First-principles data

With r2SCAN, we obtain for Li2CaSnS4 [I-42m] a calculated band-gap energy of 2.9 eV.

Calculations on Rb2Mn6Se7 [C2/m] with PBE yield a calculated density of 3.86 g/cc, a formation energy with respect to competing phases of -17 meV per atom and a cohesion energy of 3.58 eV atom⁻¹.

With PBE, we obtain for LaVO3 [Pnma] a magnetization M of 0.0 Bohr magnetons per atom.

With r2SCAN, we obtain for Yb2PtS4 [Cmmm] an enthalpy of formation of -1.6 eV atom⁻¹.

Calculations on ZrTaOsIr [Pmmm] with PBE yield an enthalpy of formation of -0.6 eV atom⁻¹.

With r2SCAN+U, we obtain for RbFeReO5 [C2/m] a calculated density of 6.02 g/cc and a formation energy with respect to competing phases of 171 meV per atom.

With r2SCAN, we obtain for Gd2Ni2Al [Immm] a calculated density of 8.00 g/cc, a formation energy with respect to competing phases of -12 meV per atom, a cohesion energy of 4.65 eV atom⁻¹ and a Fermi-level density of states of 0.77 per eV per atom.

With an independent-particle absorption spectrum (r2SCAN+rVV10, shifted to HSE06's gap), we obtain for Ca3AlSb3 [Cmce] (gap: HSE06, wavelength: 589, thickness: 500) a calculated optical absorption edge minus bandgap of 0.61 eV, a n(589 nm) of 3.94 and an optical birefringence at 589 nm of 0.232.

With r2SCAN+rVV10, we obtain for LuZr5CdIn [P4/mmm] an enthalpy of formation of -0.2 eV atom⁻¹.

With r2SCAN+U, we obtain for Ba2MnScO5 [Pbam] an enthalpy of formation of -3.0 eV atom⁻¹.

With r2SCAN, we obtain for TlYI4 [P4/mmm] a mean atomic volume of 42 Å³/atom.

Calculations on BaMnAsP [Imm2] with r2SCAN yield an enthalpy of formation of -1.0 eV atom⁻¹.